First-principles data

Q: What does r2SCAN give for MnAlSi [P4/nmm]?
A: The calculated density is 4.37 g/cm^3, the formation energy with respect to competing phases is 10 meV/atom, the cohesive energy is 4.11 eV per atom and the density of states at the Fermi level is 0.30 per eV per atom.